Computed values

Hf₂TiO (Cc, No. 9), on the lattice of Hf2ZrO by optB86b-vdW -> computed energy band gap 0.00 eV
HgCuO (P2₁/m, No. 11) by DFT-r2SCAN -> computed energy band gap 0.43 eV
YCuO₃ (Pm-3m, No. 221) by DFT-HSE06 -> computed energy band gap 0.00 eV
In2BiTe (R-3m) by HSEsol -> computed energy band gap 0.00 eV
BaHfSb2O8 (C2/m) by DFT-HSE06 -> computed energy band gap 4.35 eV
OsSbP (Pmn21) by DFT-HSE06 -> computed energy band gap 0.91 eV
AuS₂I (C222₁, No. 20) by DD-r²SCANH -> computed energy band gap 1.31 eV
Sc₂RuNi (Fm-3m, No. 225) by PBEsol+DMFT -> computed energy band gap 0.00 eV
PN2F5 (Immm) by GW (G₀W₀@HSE06) -> computed energy band gap 13.29 eV
Bi₃InS₆ (Cmc2₁, No. 36) by HSEsol -> computed energy band gap 2.10 eV
L10 NbIr by DFT-HSE06 -> computed energy band gap 0.00 eV [expt.: NbIr (phase not stated): band gap = 0 eV (a metal, no gap)]
NiVO₄ (Imma, No. 74), +1.2% biaxial strain in the (001) plane by DFT-PBEsol -> computed energy band gap 0.00 eV